Calculated properties

## B2 CoGa (Pm-3m)
PBEsol results
density of states within about 0.2 eV of the Fermi energy: 0.703 states/eV per atom
mean Fermi velocity ⟨v_F⟩: 2.539 10⁵ m/s

## tetragonal MnRbSe2 (I-4m2)
PBEsol results
density of states within about 0.2 eV of the Fermi energy: 0.451 states/eV per atom
mean Fermi velocity ⟨v_F⟩: 3.197 10⁵ m/s
spin polarization P close to the Fermi level: 99.98 %
largest single-site spin moment (m_max): 3.651 μB

## Hf2S (P63/mmc), +2.4% uniaxial strain along [11-20]
LDA results
density of states within about 0.2 eV of the Fermi energy: 0.421 states/eV per atom
strain energy per atom: 4.531 meV atom⁻¹
applied uniaxial stress (σ > 0 for tension): 3.511 GPa

## tetragonal Al4Hf2La (I4/mmm)
WC results
density of states within about 0.2 eV of the Fermi energy: 0.929 states/eV per atom

## cubic PdRuZr2 (Fm-3m)
WC results
density of states within about 0.2 eV of the Fermi energy: 0.830 states/eV per atom
mean Fermi velocity ⟨v_F⟩: 4.551 10⁵ m/s

## cubic CdLa3O (Pm-3m)
HSE12s results
remark: doubtful
density of states within about 0.2 eV of the Fermi energy: 0.570 states/eV per atom

## rhombohedral N2ScTa (R3m)
r2SCAN results
density of states within about 0.2 eV of the Fermi energy: 0.028 states/eV per atom

## hexagonal MgRhSi (P-62m)
PBEsol results
density of states within about 0.2 eV of the Fermi energy: 0.346 states/eV per atom

## rhombohedral ordered CGe0.4Si0.6 (R3m)
MS1 results
density of states within about 0.2 eV of the Fermi energy: 0.213 states/eV per atom

## trigonal CGeNbZr (P-3m1)
SG4 results
density of states within about 0.2 eV of the Fermi energy: 0.365 states/eV per atom

## Ti3Mg2 (R-3m), -2.4% biaxial strain in the (0001) plane, other dimensions held
r2SCAN results
density of states within about 0.2 eV of the Fermi energy: 0.973 states/eV per atom
spin polarization P close to the Fermi level: -4.47 %
largest single-site spin moment (m_max): 1.002 μB
strain energy per atom: 13.14 meV atom⁻¹
average of the two in-plane principal stresses (tension taken as positive): -4.955 GPa

## hexagonal Cu3Sn (P63/mmc), +1.5% shear strain between [1-100] and [11-20]
PBEsol results
remark: doubtful
density of states within about 0.2 eV of the Fermi energy: 0.286 states/eV per atom

## orthorhombic Ag2BaS4V (I222)
BLYP results
density of states within about 0.2 eV of the Fermi energy: 0.447 states/eV per atom
spin polarization P close to the Fermi level: 99.79 %
largest single-site spin moment (m_max): 1.024 μB

## trigonal AlB2Sb3 (P3m1)
WC results
density of states within about 0.2 eV of the Fermi energy: 0.101 states/eV per atom

## tetragonal CaCuO2 (P4/mmm), -0.8% biaxial strain in the (110) plane
r2SCAN results
density of states within about 0.2 eV of the Fermi energy: 0.172 states/eV per atom
mean Fermi velocity ⟨v_F⟩: 6.824 10⁵ m/s
direction-averaged Drude plasma frequency: 4.389 eV
bulk resistivity × MFP, directional mean: 18.27 10⁻¹⁶ Ω m²
strain energy per atom: 1.350 meV atom⁻¹
average of the two in-plane principal stresses (tension taken as positive): -2.383 GPa

## rhombohedral CCuV2 (R-3m)
HISS results
density of states within about 0.2 eV of the Fermi energy: 0.580 states/eV per atom
mean Fermi velocity ⟨v_F⟩: 3.799 10⁵ m/s